Simulation summary

ordered In0.5Ga0.5F3 in R-3, no. 148 | HSE06 | lattice thermal conductivity in its best direction at 300 K by the Boltzmann equation in HSE06: 4.87 W/(m K)
GeS2 in R-3m | r²SCAN+rVV10 | bulk modulus: 41 GPa; vs observed: GeS2 (amorphous): bulk modulus 13.5 GPa
α-dicalcium silicate in P-3m1, no. 164, (11-20) slab | r2SCAN | surface energy: 1.10 J/m2
Pt5Au4 in I4/mmm, no. 139 | the Boltzmann equation for a metal (on r²SCAN's electron-phonon coupling, with PBEsol's spin-orbit correction) | mean free path of electrons at 300 K: 10.7 nm | phonon-limited resistivity at 300 K: 11.87 μΩ cm | resistivity at 300 K of a square wire 8 nm wide in r2SCAN, with any correction for spin-orbit coupling: 23.0 μΩ cm | Drude lifetime of the electrons at 300 K in r2SCAN, with any correction for spin-orbit coupling: 17.5 fs | ratio of the highest to the lowest resistivity by direction in r2SCAN, with any correction for spin-orbit coupling: 1.31 | phonon-limited resistivity at 300 K along the best direction in r2SCAN, with any correction for spin-orbit coupling: 9.99 μΩ cm
barium zirconium borate (BaZr(BO3)2) in R-3c, no. 167 | the Bethe-Salpeter equation (on r²SCAN's bands) | binding energy of the lowest singlet exciton by the Bethe-Salpeter equation: 1.153 eV | height of the first bright exciton above the lowest singlet: 378 meV | separation of the lowest singlet from the first that isn't dark: 378 meV | total oscillator strength of the first bright exciton: 0.23 per nm³ | best-polarised oscillator strength of the first bright exciton: 0.3 per nm³ | height of the lowest singlet exciton above the lowest triplet: 64.5 meV
NiAuBi2 in P-3m1, no. 164 | LDA | shear modulus: 30 GPa | Young's modulus: 83 GPa
Mg2NiWO6 in R3, no. 146 | r²SCAN+U+rVV10 | density: 6.22 g/cm³ | energy above competing phases: 54 meV/atom
Li2BiCo3O8 in R-3m, no. 166, (01-12) slab, no spin | r²SCAN+U (remark: may be polar) | surface energy: 1.40 J/m2
face-centered cubic palladium | r2SCAN | shear modulus: 58 GPa | Young's modulus: 156 GPa; vs observed: shear modulus 48.3 GPa, Young's modulus 112 GPa
SrGeO3 in P-1, temperature: 300, mass of: Ge, mass: 28.1 | Boltzmann equation in r²SCAN, with Ge's mass set to 28.1 | share of the lattice thermal conductivity that is tunnelling between modes at 300 K by the Boltzmann equation in r2SCAN, with one element's mass changed: 16.69 % | share of the heat-carrying phonons' scattering that is by four-phonon collisions at 300 K by the Boltzmann equation in r2SCAN, with one element's mass changed: 6.3 % | free path beyond which half of the heat is carried at 300 K by the Boltzmann equation in r2SCAN, with one element's mass changed: 32.9 nm | lattice thermal conductivity along a at 300 K by the Boltzmann equation in r2SCAN, with one element's mass changed: 1.96 W/(m K) | lattice thermal conductivity along b at 300 K by the Boltzmann equation in r2SCAN, with one element's mass changed: 2.06 W/(m K) | lattice thermal conductivity along c at 300 K by the Boltzmann equation in r2SCAN, with one element's mass changed: 2.22 W/(m K)
K4IrO4 in C2/m, no. 12 | Boltzmann equation in r²SCAN (remark: without scattering by spins) | ratio of the lattice thermal conductivity in r2SCAN at 300 K in the best direction to that in the worst: 1.6 | lattice thermal conductivity in r2SCAN at 300 K in the worst direction: 1.15 W/(m K) | mean lattice thermal conductivity at 300 K by the Boltzmann equation in r2SCAN: 1.60 W/(m K)
Ti2NbAl5 in P4/mmm | r2SCAN | volume: 15.9 Å³/atom
BaCu2O2 in I41/amd, no. 141 | Boltzmann equation in r²SCAN | share of the lattice thermal conductivity that is tunnelling between modes at 300 K by the Boltzmann equation in r2SCAN: 11.01 % | ratio of the lattice thermal conductivity in r2SCAN at 300 K in the best direction to that in the worst: 1.38 | lattice thermal conductivity in r2SCAN at 300 K in the worst direction: 2.27 W/(m K) | mean width of the phonons, as a share of their frequency, in r2SCAN at 300 K: 4.1 % | mean lattice thermal conductivity at 300 K by the Boltzmann equation in r2SCAN: 2.85 W/(m K)
Fe2IrGa in F-43m, j: 1.1, double counting: fixed, bands: r2scan, kelvin: 600 | r²SCAN+DMFT at 600 K with J = 1.1 eV and a fixed double counting | resistivity's change with a tenth of the assumed scattering rate: 0.00 % | paramagnet's power factor at 600 K by DMFT: 0.0 μW/(cm K²) | paramagnet's electronic thermal conductivity at 600 K by DMFT: 9.2 W/(m K)
scheelite-type silver perrhenate | an optimally tuned hybrid (PBE-based, with a spin-orbit correction) | calculated excess of the least direct gap over the band gap, by the optimally tuned hybrid: 0.16 eV
La2Mn2O3Se2 in I4/mmm, no. 139, (103) slab | r2SCAN | surface energy: 0.79 J/m2